Within DFT-PBEsol, the (100) face of orthorhombic perovskite O3SrZr (Pnma, no. 62) (8.7 Å film) is found to have a surface energy per unit area of 1.3 J/m2.
Indium substituting for aluminum (site 2 of 2) in AlGaN2 (P3m1, no. 156) (1 in 8) was studied in DFT-PBEsol, where its a-axis lattice constant equals 3.172 angstrom, its lattice constant c equals 10.28 angstrom, its ⟨dNN⟩ (dopant site, 4-fold coordination) equals 2.095 angstrom and its atomic volume change ΔΩ/Ω0 equals 2.590 %.
Within DFT-PBE, a neutral niobium vacancy in C15 Co2Nb (Fd-3m, no. 227) (24-atom cell, Nb-rich) is found to have a formation energy E_f of 2.3 eV.
Within DFT (r2SCAN), a neutral Li interstitial in SrSO3 (P21/m) (30-atom cell, from the pure elements) is found to have a formation energy E_f of 1.8 eV.
A nanosheet of AlInS3 (Cm, no. 8) (2 layers) was studied in PBE+D3, where its orientationally averaged effective hole mass (harmonic average) equals 0.535 m_e.
Within DFT (LDA), HfO8Ti3 (Immm, no. 71) (remark: doubtful: it includes the strain energy of another functional's geometry) is found to have a mixing energy relative to TiO2 and HfO2 in the P42/mnm structure of 18.99 meV atom⁻¹.
Within DFT-PBEsol, the (101) face of BaCl4Sr (P4/mmm, no. 123) (12.3 Å film) is found to have a surface energy per unit area of 0.2 J/m2.
Within vdW-DF-C09, neutral antisite rhenium on the molybdenum sublattice (site 1 of 2) in Mo2ReS8W (Pmm2, no. 25) (24-atom cell, from the pure elements) (remark: doubtful: it includes the strain energy of another functional's geometry) is found to have a formation energy E_f of 1.7 eV.
Within PET-OMat-S (machine-learned potential), Mn substituting for Al (site 2 of 3) in Al3InGa2N6 (P1) (1 in 9) is found to have a substitution energy of 3.4 eV.
Within PBE0@PBE, a neutral phosphorus vacancy in P2SSi2 (Cmc2_1, no. 36) (30-atom cell) (remark: doubtful) is found to have a calculated widest band gap in the vicinity of the Fermi level of 1.407 eV.
Within PBE+D3, Zn6Te3S2Se (P-4m2) is found to have an electron band mass of 0.12 m_e.
Within DFT-PBE, the (110) face of Cl2KRb (P4/mmm, no. 123) (16.4 Å film) is found to have an electron affinity χ of 1.3 eV.